Simulation summary

r²SCAN run on Co2FeGa in Fm-3m, (110) slab finished: surface energy = 2.23 J/m²